## lithium- and hafnium-codoped wurtzite AlN, with 12.5% and 25% of cation sites occupied, respectively, zero pressure, single Al30Hf12Li6N48 SQS realization, lowest switching path found with all atoms free to move independently, 48 f.u.
DFT-PBEsol results
remark: not checked against measurements
polarization switching barrier: 18.5 meV per formula unit

## a-In-Zn-O (cation ratio In:Zn = 5:1), O atom (bonded to 4 In; 3.60 Å from the defect) at an O vacancy with one H 2.8 Å away (charge -1; as H on metal; the missing O was bonded to 3 In; the metals nearest to the vacant site are In at 1.5 Å, In at 1.9 Å, In at 2.3 Å, In at 2.8 Å and In at 3.4 Å)
DFT (r2SCAN) results
remark: not checked against measurements; a learned potential made the glass; metals trap two of the electrons, and in HSE06 such forms are almost never as stable as charge +1; without the cell's charged background, about 0.2 eV higher per unit of positive charge; with the core hole its sign may differ
initial-state ΔBE(O 1s) vs. the O mean in the defect-free film: -0.21 eV
defect-induced initial-state shift in the O 1s binding energy of the same atom: -0.10 eV

## Ga_Al near the Al2O3/Al0.25Ga0.75N(0001) interface, 0.9 Å from the N-face Al0.25Ga0.75N (000-1) interface (interface 2) into the amorphous Al2O3, bonded to 1 N + 3 O
hybrid DFT (HSE06) results
remark: one site in one model; this method missed its lab check
A_iso(14N) of the atom with the highest spin population, q = +1: 28.8 MHz

## a-In-Zn-O (cation ratio In:Zn = 1:1), In atom (bonded to 5 O and 1 H; to 6 O without the defect; 2.08 Å from the defect) at an O vacancy holding one H (charge +1; as H on metal; the missing O was bonded to 2 In and 2 Zn; nearest metals Zn at 1.9 Å, In at 2.1 Å, Zn at 2.6 Å, In at 3.0 Å and In at 3.6 Å)
HSE06 on r²SCAN geometries results
remark: such values missed their lab check, which had only other elements; a learned potential made the glass
¹¹⁵In C_Q: 205 MHz

## amorphous-phase Zr2Al2O7, reaction Zr-O + H2 → Zr-H + H-O of one molecule with one Zr-O bond, initial state, molecule next to a typical 2.21 Å bond, attacked Zr [7 O], leaving O [2 Al, 1 Zr, 97° and 139° to the bond]
r²SCAN+rVV10 results
remark: a learned potential made the glass
QTAIM charge of the attacked Zr center: 2.68 e
Bader charge q(O) of the leaving atom: -1.57 e
AIM charge on the attacking hydrogen atom from the reactant molecule: -0.06 e
partial charge (Bader) on the transferred H: 0.00 e

## the gas-phase abstraction Ru(MeCp)2 + Cl → Ru(cyclo[C(CH2)CHCHCHCH])(MeCp) + HCl
ωB97X-D3(BJ) results
r(C–H) of the reacting bond in the first reactant: 1.10 angstrom
Mayer bond order (MBO) of the reactive C–H bond in the first reactant: 0.96
q_Hirshfeld(Ru) in the first reactant: 0.30 e
q(C) at the reaction center of reactant 1 (Hirshfeld): -0.11 e

## cubic Sc2O3 [Ia-3], Zr on Sc's site next to a vacancy of O, charge +1, on the Sc site with 6 O at 2.08 to 2.16 Å, atom: Sc with 5 O at 2.06 to 2.14 Å, 2.1 Å from the defect
HSE06 ΔSCF on r²SCAN geometries results
remark: such values missed their lab check, which had only other elements
Sc 2p binding energy shift with respect to the corresponding site in the pristine bulk: -0.64 eV
Sc 2p core-level binding energy shift relative to the average over Sc sites in the perfect crystal: -0.67 eV

## β-Si3N4(0001) surface terminated with 6.0 OH and 6.0 NH per nm², band of the O-H stretch of hydrogen-bonded OH bonded to Si (the lower in wavenumber of 2 such; one mode per cell) at the reacting site after the step O-H* + Hf(NMe2)4 → O-Hf(NMe2)3* + HNMe2, cell area 1.5 nm²
r²SCAN+rVV10 results
remark: such values missed their lab check in r2SCAN+rVV10; the product may have lower forms
ω_harm: 3471 cm⁻¹
vibrational wavenumber in the harmonic approximation with hydrogen exchanged for deuterium: 2526 cm⁻¹

## zinc at the Σ9 (114)[1-10] symmetric tilt grain boundary in fcc copper, Γ = 1/1.08 atoms/nm²
RPBE results
remark: only its sign in r2SCAN was checked against measurements
Rice-Wang ΔW_sep per solute, most favorable free-surface site on either side of the fracture (< 0 embrittling): -0.17 eV

## reaction Ru(cymene)(chd)* → Ru(chd)* + cymene* on Ru(0001) precovered with 5.0 O per nm², 1.59 nm² cell, chd: 1,3-cyclohexadiene, cymene: p-cymene
rev-vdW-DF2 results
remark: this method missed its lab check on clean surfaces' barriers; DFT didn't follow the whole path
barrier height from the adsorbed reactant to the transition state: 0.98 eV

## Pca2_1 Hf0.5Zr0.5O2(111) ferroelectric capacitor with Pt(111) electrodes under short-circuit boundary conditions, 6 cation planes thick, ordered alloy, fcc Pt strained to fit the film, abrupt single-domain model, polarization counted from cubic fluorite, with 1/2 O added for each outermost cation at its top interface, polarized away from the top interface
PBEsol on r²SCAN+rVV10 geometries results
remark: not checked against measurements; an electrode reconstructed; an electrode reconstructed in the reference capacitor
change in the top electron barrier on going from the stoichiometric to the off-stoichiometric interface: 0.71 eV

## amorphous In-Zn oxide (In:Zn = 2:1), O atom (bonded to 3 In at 2.06 to 2.15 Å), defect-free, quenched sample 7
r²SCAN with semicore states results
remark: such values missed their lab check; a learned potential made the glass
¹⁷O quadrupole coupling C_Q (eQV_zz/h): 3.99 MHz

## hydroxylated monoclinic HfO2(001), with 7.6 bridging OH per nm², O atom (bonded to C, and to Hf of the surface) of intact adsorbed HCOOH, coverage 0.95 per nm²
PBEsol ΔSCF on r²SCAN+rVV10 geometries results
remark: its lab check passed, but had no case like this; at best metastable, as a reacted form is lower
BE(O 1s) relative to E_vac of the surface prior to adsorption (single-line experimental calibration): 538.20 eV
O 1s chemical shift referenced to the substrate's own O 1s line: 2.80 eV

## attack of aqueous F⁻ that breaks the Si–Si bond of the SiGe cluster model SiF3-Si(SiH3)2GeH3, microsolvated by 3 extra waters, 1 mol/L etchant, associative route
ωB97M-V/SMD//B3LYP-D4 results
remark: this method missed its lab check; the vibrations don't confirm a saddle
largest free energy barrier at 25 °C measured from the reactants or any preceding minimum: 41.2 kJ/mol
log10 k (Eyring, per bond, k in s⁻¹, 25 °C, 1 M etchant): 5.6

## Pt(111) (clean surface), Cl atom (bonded to 3 Pt of the surface; one of 2 alike) of the adsorbed product of the step SiH2Cl* → SiH2* + Cl* (earlier: SiH2Cl2 dissociates at its bond to Cl), adsorbate coverage of 0.94 per nm²
PBEsol ΔSCF on r²SCAN+rVV10 geometries results
remark: its lab check passed, but had no case like this; the program warned about the relaxation's electronic state; the product may have lower forms
EB(Cl 2p3/2) (EF = 0, calibrated to one experimental line): 198.40 eV

## CH2OH on O/Ir(111) at an O precoverage of 9.7 atoms/nm², surface cell area 1.03 nm²
rev-vdW-DF2 results
remark: the layer rearranges into a higher form than its reference, and a lower one may exist; the search may have missed a lower arrangement of the layer
sum of net atomic Bader charges over the adsorbate: 0.11 e
ΔΦ (after minus before adsorption): -0.26 eV
largest harmonic frequency of the adsorbed species: 3533 cm⁻¹

## anatase TiO2(001) surface hydroxylated with 4.7 singly coordinated (terminal) OH per nm², reaction O-H* + Ti(C5Me5)(OMe)3 → O-Ti(OMe)3* + C5Me5H (first ligand exchange), 1.28 nm² surface cell
r²SCAN+rVV10 results
remark: this method missed its lab check on barriers; a barrierless path may exist; a lower path may exist
energy barrier measured from the adsorbed state: 1.39 eV
energy of the transition state above the separated reactants: 0.00 eV
Ea,rev (from adsorbed products): 0.63 eV
effective energy barrier including the desorption step (largest climb from any state to any later state): 1.39 eV

## gallium mononitride, H(i)–S(N), lowest formation energy configuration for each q
DFT (r2SCAN) results
remark: the pair may not be bound; not checked against measurements
(2+/0) charge transition level above the VBM: 1.58 eV
pressure coefficient of the (+2/0) transition level relative to the valence band maximum: -5 meV/GPa
pressure coefficient of EC − ε(+2/0): 40 meV/GPa

## Al8SbAs7 [F-43m], O on Sb's site, an ordered alloy
hybrid DFT (HSE06) results
remark: a charge may not be stable; this method missed its lab check
(+/0) charge transition level above the VBM: 1.13 eV
(+/0) charge transition level below the CBM: 0.53 eV
(0/-) charge transition level above the VBM: 1.26 eV
(0/-) charge transition level below the CBM: 0.41 eV

## monoclinic gallium sesquioxide, Va(Ga)–Mg(Ga), occupying the Ga(4 O, mean 1.84 Å) and Ga(6 O, mean 2.00 Å) sites, net magnetization 1 μB in charge state +1 and 2 μB in charge state 0, metastable configuration in charge states +1 and 0
hybrid DFT (HSE06) results
remark: the same atoms are lower as another defect; may be a broken-symmetry spin state; one charge is never the lowest (negative U); the pair isn't bound at some charges
(+/0) charge transition level above the VBM: 1.10 eV
(+/0) charge transition level below the CBM: 3.11 eV

## SiO2(101) (α-cristobalite, 4.9 single silanols/nm²), band of the bend of OH bonded to Si (mixed with the Si-O stretch of OH bonded to Si; 2 modes per cell) at the reacting site before the step O-HfBr3* + NH3 → O-HfBr2(NH2)* + HBr (earlier: HfBr4 binds at O-H and loses Br as HBr), cell area 1.6 nm²
rev-vdW-DF2 results
remark: not checked against measurements
IR intensity per cell with the field normal to the surface: 130 km/mol

## amorphous-phase SnO2, one Kr atom, at one cell's bottleneck, in a ring of 5 Sn and 5 O atoms, centred 1.62 Å from the nearest atom of the undisturbed glass, closest contact Kr to O 2.47 Å
r²SCAN on r²SCAN+rVV10 geometries results
remark: not checked against measurements; a learned potential made the glass; bonds of the glass change
activation energy of permeability (peak of the lowest-barrier path across the glass, gas-phase reference): 5.41 eV
percolation barrier for diffusion through the glass, measured from the deepest site: 4.71 eV

## reaction Mo(N(CH3)2)4* → Mo(CH3NCH2)(N(CH3)2)3* + H* on Si-terminated tetragonal MoSi2(112) precovered with 3.6 N(CH3)2 per nm², surface cell area 1.65 nm²
rev-vdW-DF2 results
C–H distance in the transition state, breaking bond: 1.78 angstrom
magnitude of the imaginary vibrational wavenumber at the saddle point, slab kept rigid: 617 cm⁻¹
Bader charge on the adsorbate in the transition state (net): 0.01 e
ZPE difference between transition state and initial state: -0.16 eV

## Sb_4/θ-TaN(0001):NH (1 ML, on the next N sites), most stable cluster geometry obtained, surface reaction not included
r²SCAN+rVV10 results
remark: this method missed its lab check; the program warned about an electronic state; the slab's magnetism may be an artefact; an idealized termination
cluster binding energy per atom vs. separated adatoms on the surface (positive = bound): 1.53 eV
adatom detachment energy (one atom, final state an isolated adatom): 2.76 eV
mean adsorption energy per atom relative to free atoms (positive = exothermic): 2.43 eV
fragmentation energy, N → 2 + 2 atoms, both fragments adsorbed: 2.98 eV